{"compound": "Ge5Te6", "space_group": "C2/m, no. 12", "system": "(110) facet, slab thickness = 17.5 Å", "method": "DFT-PBEsol", "remark": "doubtful: the cells may differ in a second way, such as a distortion that only some of them made, so their differences needn't come from the stated change", "work function [eV]": 4.74}
{"compound": "KBaBi", "system": "(11-20) film, about 12 Å thick", "method": "EV93", "work function [eV]": 2.25}
{"compound": "ScAuAgGa", "system": "thin film exposing the (110) face, approximately 9 Å thick, with Cu on the outermost Ag sites", "method": "BEEF-vdW", "work function [eV]": 4.10}
{"compound": "SrRuGa", "system": "thin film exposing the (101) face, ca. 8 Å thick, in the ordered crystal's own setting, outermost Ga sites occupied by Sn", "method": "HISS", "remark": "doubtful: this k-mesh is coarse for a metal", "work function [eV]": 4.02}
{"compound": "Sr2RhGa", "space_group": "R3m, no. 160", "system": "(11-20) facet, slab thickness = 6.4 Å", "method": "DFT-HSE06", "work function [eV]": 2.91}
{"compound": "L21 ScNi2Ga", "system": "(110) facet, slab thickness = 6.3 Å", "method": "BEEF-vdW", "work function [eV]": 4.15}
{"compound": "MgGa2", "space_group": "I4/mmm, no. 139", "system": "(110) facet, slab thickness = 6.4 Å", "method": "GAM", "work function [eV]": 3.77}
{"compound": "IrCo", "space_group": "P-3m1", "system": "(10-10) surface, 4.6 Å film", "method": "DFT-PBEsol", "work function [eV]": 5.27}
{"compound": "Mg2Pt", "space_group": "I4/mcm, no. 140", "system": "(101) facet, slab thickness = 18.9 Å", "method": "HSE12s", "work function [eV]": 3.83}
{"compound": "Fe2Pt3Al", "space_group": "Cmmm", "system": "(010) surface, 11.7 Å film", "method": "DFT-PBEsol", "work function [eV]": 4.94}
{"compound": "TaRu3", "system": "(0001) film, about 9 Å thick, with Rh for the outermost Ru", "method": "DFT-r2SCAN", "work function [eV]": 4.36}
{"compound": "ZrSnSe4", "system": "Sc substituting for Zr in a sheet, 1 in 4", "method": "DFT (LDA)", "work function [eV]": 6.33}
{"compound": "Ta5Mo4Ni", "space_group": "P4/mmm", "system": "(101) surface, 9.4 Å film", "method": "v2-sregTM", "work function [eV]": 3.68}
{"compound": "BaMg2AuZn", "space_group": "I4mm, no. 107", "system": "(100) facet, slab thickness = 6.7 Å", "method": "DFT-HSE06", "work function [eV]": 3.10}
{"compound": "Cu3BiSe4", "space_group": "Pmn21, no. 31", "system": "(110) facet, slab thickness = 10.4 Å", "method": "MS-PBEl", "work function [eV]": 4.86}
{"compound": "Sc2WBiO8", "space_group": "Cmmm, no. 65", "system": "(010) facet, slab thickness = 10.3 Å", "method": "TASK", "work function [eV]": 5.84}